Computed values

bare (111)-oriented copper surface, C atom (in C4H13AlN; bonded to 3 H and C) of reacted AlH3(NEtMe2) (split into C4H13AlN (on Cu) and H (on Cu)), surface coverage 1.14 nm⁻² / PBEsol ΔSCF on r2SCAN+rVV10 geometries (remark: its lab check passed, but had no case like this; other products may be lower; the hole is probably overscreened in this small cell) / Fermi-referenced C 1s XPS binding energy calibrated to a single measured peak 285.32 eV
H⁻ production by DEA to gas-phase GaHFCl with GaFCl as the neutral fragment / PBE0-D3(BJ)//ωB97X-D3(BJ) (remark: not checked against measurements) / minimum energy thermochemically required for the reaction at 0 K 2.60 eV
(33-64) twin boundary of WC-structured TaN / PBEsol (remark: not checked against measurements; a lower structure may exist; the cut leaves faces that lie above the crystal's plain ones) / work of separation of the interface 4.43 J m-2
S in place of one Ni atom in the top plane of the ferromagnetic Ni(111) surface / rev-vdW-DF2 (remark: this method missed its lab check on pure metals) / substitutional incorporation energy of S from H2S gas, with H2 released and the displaced Ni placed in ferromagnetic solid Ni -1.18 eV / energy change on moving the impurity to this site from an equivalent site 4.0 Å below the surface -1.47 eV
Si(001)-(2×1):Cl, reaction SiH4(g) + Cl* → SiH3* + HCl(g) (exchange with a surface group; the two bonds swap partners) at a surface Si atom, lateral cell area of 2.36 nm² / ωB97M-V//r2SCAN+rVV10 with a CCSD(T) cluster correction (remark: not checked against measurements; other bonds change too) / energy barrier measured from the adsorbed state 2.06 eV / E_TS − E(separated reactants) 1.93 eV / reverse activation energy from the adsorbed products 1.29 eV
ZnGaInO4 (space group P2/m, No. 10), vacancy-tin pair (V(Zn)–Sn(Ga)), Ga and Zn ordered in rows, charge 0, spin 1/2, about C1 symmetry, nucleus: Ga with 5 O at 1.86 to 2.18 Å, 4.46 Å from the atom with the most spin / HSE06 (remark: this charge is never the stable one) / e²qQ/h for ⁶⁹Ga 16.1 MHz / quadrupole asymmetry parameter 0.22 / net unpaired spin inside the atomic Voronoi polyhedron 0.000 electrons
monoclinic ZrO2 (space group P21/c), vacancy of O next to a vacancy of Zr, charge -1, spin 1/2, on the O site with 3 Zr at a mean 2.09 Å, about C1 symmetry, nucleus: Zr with 7 O at 2.02 to 2.29 Å, 2.15 Å from the atom with the most spin / DD-PBE0 on HSE06 geometries (remark: this charge is never the stable one; the isotropic part is numerically unsure by about 3 MHz; the isotropic part lacks core polarization) / isotropic component of the ⁹¹Zr hyperfine tensor 12.4 MHz
gas-phase reaction B(NHMe)3 → B(NHMe)2 + NHMe / a collision-limit estimate on r2SCAN-D4//PBE0-D3(BJ) (remark: not checked against measurements) / maximum possible log10 k∞ at 200 °C, k∞ in s⁻¹ -30.2 / maximum possible log10 k∞ at 300 °C, k∞ in s⁻¹ -21.5 / maximum possible log10 k∞ at 400 °C, k∞ in s⁻¹ -15.4
gas-phase dissociative electron attachment e⁻ + CF3COF → CF3 + FCO⁻ (much stretched), parent molecule: trifluoroacetyl fluoride / CCSD(T)//ωB97X-D3(BJ) (remark: not checked against measurements) / minimum energy thermochemically required for the reaction at 0 K 1.49 eV
O-substituted monolayer MoS2 (0.7 S replaced per nm², 2 O per replaced S), A = 1.40 nm² per surface cell / r2SCAN+rVV10 (remark: from a provisional projection) / mean ICOHP of the intact S–Mo back bonds before modification, for surface S bonded to 1 O of the added atoms -3.46 eV / average S-Mo back-bond ICOHP after surface modification (unbroken bonds, surface S with 1 added O) -3.52 eV
clean Ru(0001) surface after uptake of 1.3 N atoms/nm², A = 0.76 nm² per surface cell / rev-vdW-DF2//r2SCAN+rVV10 (remark: r2SCAN+rVV10 missed its lab check on level shifts) / vacuum level relative to the Fermi level 5.34 eV / work function change relative to the unmodified surface 0.11 eV
gaseous PtI2, name: platinum diiodide / B2GP-PLYP-D3(BJ)//ωB97X-D3(BJ) (remark: the singlet is spin-contaminated, so the true gap is probably about twice this) / E(singlet) − E(triplet) 0.17 eV